Formula	Symmetry	Theory	Remark	top zone-centre optical mode [cm^-1]
ScPSe2S2	P-1	r²SCAN+rVV10	without LO-TO splitting	541
InCrO4F	C2/m	DFT-r2SCAN	has imaginary modes; without LO-TO splitting	991
Tl2PaI2Cl4	C2/m	r²SCAN+rVV10	without LO-TO splitting	290
Bi3ScS6	P2_1/m	r²SCAN+rVV10	without LO-TO splitting	329
Ba2SrMoO6	I4/m	DFT-r2SCAN	has imaginary modes; without LO-TO splitting	785
Hf3ZrO8	I-42m	DFT-r2SCAN	without LO-TO splitting	718
CaBiCuSe3	P2_1/m	r²SCAN+rVV10	without LO-TO splitting	184
SrMgTe2	Pnma	r²SCAN+rVV10	without LO-TO splitting	309
Mg2PSe	R3m	DFT-r2SCAN	without LO-TO splitting	387
C9H20Br5N	I-4	r²SCAN+rVV10	without LO-TO splitting	3139
UVSe3	Pnma	DFT-r2SCAN	without LO-TO splitting	249
YRh2B2C	I4/mmm	DFT-r2SCAN	without LO-TO splitting	1270
Li2Nb4O11	C2/c	DFT-r2SCAN	has imaginary modes; without LO-TO splitting	863
C6H8CdN10O2	Fdd2	r²SCAN+rVV10	without LO-TO splitting	3156
Y3Ag4MnS8	C2/m	DFT-r2SCAN	has imaginary modes; without LO-TO splitting	298
MgGaMoO4	Imma	r²SCAN+U	without LO-TO splitting	715